(211)-oriented WB6O12 surface (Pnnm, #58) by DFT (r2SCAN) => valence band maximum below the vacuum level 8.13 eV
(100)-oriented oxygen difluoride surface (Aea2, #41) by r2SCAN+rVV10 => valence band maximum below the vacuum level 7.88 eV
LiAlSi3C4 (Pmn21), (010) surface by DFT (r2SCAN) => valence band maximum below the vacuum level 3.23 eV
CaBi4Nb2O11Te (Pmc21), (100) surface by DFT (r2SCAN) => valence band maximum below the vacuum level 5.43 eV